We ran LAK on r2SCAN geometries on a Ga atom (bonded to 4 O; to 5 O without the defect; 3.14 Å from the defect) at an O vacancy (charge 0; the missing O was bonded to 1 In, 1 Ga and 2 Zn; nearest metals Zn at 1.4 Å, Zn at 1.7 Å, In at 2.3 Å, Ga at 2.7 Å and Ga at 3.1 Å) in amorphous InGaZnO4 quenched at 3 K/ps (remark: such values missed their lab check; a learned potential made the glass; includes a lasting rearrangement of the glass) and found that its C_Q(⁷¹Ga) is 16.5 MHz.

When a Ga atom (bonded to 4 O; 2.81 Å from the defect) at an O vacancy holding one H (charge -1; as H on metal; the missing O was bonded to 1 In and 2 Ga; nearest metals Ga at 1.8 Å, Ga at 1.8 Å, In at 2.1 Å, Ga at 3.6 Å and Ga at 3.6 Å) in amorphous In-Ga-Zn-O (In:Ga:Zn = 2:3:1) is calculated with HSE06 on r2SCAN geometries (remark: such values missed their lab check; a learned potential made the glass; it may ionize in a larger cell; metals trap two of the electrons, and in HSE06 such forms are almost never as stable as charge +1), the C_Q(⁷¹Ga) is 13.2 MHz.

We ran HSE06 on r2SCAN geometries on a Ga atom (bonded to 5 O; 2.88 Å from the defect) at interstitial H (charge -1; as a hydroxyl; nearest metals Ga at 2.4 Å, Zn at 2.4 Å, Ga at 2.7 Å, Ga at 2.9 Å and Ga at 2.9 Å) in amorphous Ga-Zn oxide (Ga:Zn = 2:1) (remark: such values missed their lab check; a learned potential made the glass; metals trap two of the electrons, and in HSE06 such forms are almost never as stable as charge +1; includes a lasting rearrangement of the glass; the sign means little, as η is near 1) and found that its C_Q(⁷¹Ga) is 18.4 MHz.

When a Ga atom (neighbours O at 1.80, 1.86, 1.87 and 1.87 Å; nearest metal Ga at 2.99 Å; 2.43 Å from the defect) at interstitial H (charge +1; as a hydroxyl; nearest metals Ga at 2.4 Å, Ga at 2.4 Å, Ga at 2.7 Å, Ga at 2.7 Å and Ga at 2.7 Å) in amorphous Ga2O3 is calculated with HSE06 on r2SCAN geometries (remark: such values missed their lab check; a learned potential made the glass), the C_Q(⁷¹Ga) is 13.8 MHz and the asymmetry parameter of the nuclear quadrupole interaction is 0.42.

When a Ga atom (bonded to 5 O; 2.60 Å from the defect) at interstitial H (charge -1; as a hydroxyl; nearest metals Ga at 2.4 Å, Zn at 2.6 Å, Ga at 2.6 Å, Ga at 2.6 Å and In at 2.9 Å) in amorphous In-Ga-Zn-O (In:Ga:Zn = 2:1:1) is calculated with LAK on r2SCAN geometries (remark: such values missed their lab check; a learned potential made the glass; the structure isn't a minimum in HSE06; metals trap two of the electrons, and in HSE06 such forms are almost never as stable as charge +1; includes a lasting rearrangement of the glass), the C_Q(⁷¹Ga) is -5.1 MHz.

We ran r2SCAN with semicore states on a Ga atom (bonded to 5 O at 1.85 to 2.07 Å) in amorphous In-Ga-Zn-O (In:Ga:Zn = 1:3:2) (pristine structure from quench run 4) (remark: such values missed their lab check; a learned potential made the glass) and found that its C_Q(⁷¹Ga) is -16.8 MHz.

When a Ga atom (bonded to 4 O at 1.83 to 1.88 Å) in amorphous In-Ga-Zn-O (In:Ga:Zn = 1:1:2) (pristine structure from quench run 6) is calculated with r2SCAN with semicore states (remark: such values missed their lab check; a learned potential made the glass), the C_Q(⁷¹Ga) is -12.2 MHz.

When a Ga atom (bonded to 5 O; to 4 O without the defect; 3.17 Å from the defect) at an O vacancy holding two H (charge +2; as one H on metal and a hydroxyl; the missing O was bonded to 1 In and 2 Ga; nearest metals Ga at 1.6 Å, Ga at 2.0 Å, In at 2.6 Å, Ga at 3.2 Å and Ga at 3.3 Å) in amorphous In-Ga-Zn-O (In:Ga:Zn = 1:4:1) is calculated with LAK on r2SCAN geometries (remark: such values missed their lab check; a learned potential made the glass), the C_Q(⁷¹Ga) is -20.5 MHz.

We ran HSE06 on r2SCAN geometries on a Ga atom (bonded to 5 O; to 6 O without the defect; 3.37 Å from the defect) at an O vacancy holding one H (charge -1; as H on metal; the missing O was bonded to 3 In and 1 Ga; nearest metals In at 2.0 Å, Ga at 2.1 Å, In at 2.2 Å, In at 2.4 Å and Ga at 3.2 Å) in amorphous In-Ga-O with In:Ga = 1:1 (remark: such values missed their lab check; a learned potential made the glass; it may ionize in a larger cell; metals trap two of the electrons, and in HSE06 such forms are almost never as stable as charge +1) and found that its C_Q(⁷¹Ga) is 17.2 MHz.

When a Ga atom (with a share of the trapped electrons; neighbours O at 1.84, 1.85 and 2.02 Å; nearest metal Ga at 2.51 Å; 1.67 Å from the defect) at an O vacancy (charge 0; the missing O was bonded to 1 In, 2 Ga and 1 Zn; nearest metals Ga at 1.7 Å, Ga at 1.7 Å, Zn at 1.8 Å, In at 2.7 Å and Ga at 3.2 Å) in amorphous In-Ga-Zn oxide (In:Ga:Zn = 1:3:6) is calculated with LAK on r2SCAN geometries (remark: such values missed their lab check; a learned potential made the glass), the C_Q(⁷¹Ga) is 30.0 MHz and the asymmetry parameter of the nuclear quadrupole interaction is 0.22.

We ran r²SCAN on a Ga atom (bonded to 5 O at 1.87 to 2.00 Å) in amorphous In-Ga-Zn-O (In:Ga:Zn = 4:2:3) (pristine structure from quench run 1) (remark: such values missed their lab check; a learned potential made the glass) and found that its C_Q(⁷¹Ga) is 13.1 MHz and its asymmetry parameter of the nuclear quadrupole interaction is 0.42.